Computed values

non-crystalline Ga-Zn oxide of metal composition Ga:Zn = 1:1, O vacancy (charge +1; the missing O was bonded to 2 Ga and 1 Zn; nearest metals Ga at 1.9 Å, Zn at 1.9 Å, Ga at 2.5 Å, Zn at 3.0 Å and Ga at 3.4 Å) | LAK on r²SCAN geometries (remark: not checked against measurements; a learned potential made the glass; this form is never the stable one in HSE06) | standard deviation of the complete electron paramagnetic resonance line shape from hyperfine coupling to indium, gallium and hydrogen nuclei: 70.8 mT | rms width of the whole ESR spectrum from In, Ga and H hyperfine coupling with the dominant nucleus omitted: 1.1 mT | spin PR (fraction of the ~160-atom supercell): 0.043
amorphous In-Ga oxide (In:Ga = 2:1), O vacancy (charge +1; the missing O was bonded to 2 In and 2 Ga; nearest metals In at 1.8 Å, Ga at 2.0 Å, In at 2.3 Å, Ga at 2.8 Å and Ga at 3.4 Å) | HSE06 on r²SCAN geometries (remark: not checked against measurements; a learned potential made the glass; it may ionize in a larger cell; this form is never the stable one in HSE06) | standard deviation of the complete electron paramagnetic resonance line shape from hyperfine coupling to indium, gallium and hydrogen nuclei: 322.9 mT | rms width of the whole ESR spectrum from In, Ga and H hyperfine coupling with the dominant nucleus omitted: 51.9 mT | spin PR (fraction of the ~180-atom supercell): 0.048